Computed values

InGa3AsSb3 (space group Cm), neutral Sb vacancy (next to 5 Ga and 2 Sb), 32-atom cell / DFT (LDA) / density of states N(E) averaged over approximately E_F ± 0.4 eV: 0.396 states/eV per atom
trigonal GaAl5 intermetallic (space group P-3m1), In(Ga), 1 in 4 / MS-PBEl / density of states N(E) averaged over approximately E_F ± 0.4 eV: 0.414 states/eV per atom
tetragonal RhPtNiAl3 intermetallic (space group P4mm), V(Rh)^0, 24-atom cell / DFT-PBEsol / density of states N(E) averaged over approximately E_F ± 0.4 eV: 0.419 states/eV per atom
cubic SnCoGe (tin cobalt germanide) (space group F-43m), Pb(Ge), 1 in 8 / r2SCAN+SOC / density of states N(E) averaged over approximately E_F ± 0.4 eV: 0.571 states/eV per atom
monoclinic TiVWSi6 (titanium vanadium tungsten silicide) (space group P2), Vac(Ti)^0, 36-atom cell / DFT-r2SCAN / density of states N(E) averaged over approximately E_F ± 0.4 eV: 0.315 states/eV per atom
CaIn6Ga (space group P4/mmm), neutral In vacancy (site 1 of 2), 32-atom cell / SG4 / density of states N(E) averaged over approximately E_F ± 0.4 eV: 0.480 states/eV per atom
trigonal RuRh7Pt4 intermetallic (space group P-3m1) / WC / density of states N(E) averaged over approximately E_F ± 0.4 eV: 1.438 states/eV per atom
orthorhombic Sr4Ga3Ge (strontium gallium germanide) (space group Pmm2), O(i)^0, 32-atom cell / DFT-HSE06 / density of states N(E) averaged over approximately E_F ± 0.4 eV: 0.441 states/eV per atom